Calculated properties

When Mg2Cu3Ge (R-3m) is calculated with WC, the DOS near EF (about ±0.2 eV) is 0.273 states/eV per atom. When Y2In2S (R-3m) (-1% biaxial strain in the (0001) plane) is calculated with DFT (PBEsol), the DOS near EF (about ±0.2 eV) is 0.611 states/eV per atom, the total energy per atom referenced to zero strain is 1.376 meV per atom and the average in-plane stress (σxx + σyy)/2 (tensile > 0) is -0.914 GPa.